Calculated properties

| compound | symmetry | theory | remark | energy of mixing from LaNiBi and LaPtBi in the F-43m structure [meV/atom] |
|---|---|---|---|---|
| La4NiPt3Bi4 | P-43m | revTPSS | doubtful: it includes the strain energy of another functional's geometry | 7.977 |